Q: What does PET-OMat-S (machine-learned potential) give for AgNiI4 (C2) (remark: doubtful)?
A: The Hill shear modulus is 3.70 GPa, the E_VRH is 9.20 GPa, the maximum phonon frequency at Γ (simulation cell) is 217.8 cm^-1, the Poisson's ratio (Voigt–Reuss–Hill average) is 0.244, the longitudinal sound speed in the polycrystalline material is 1.524 km s⁻¹ and the polycrystalline shear wave velocity is 0.886 km s⁻¹.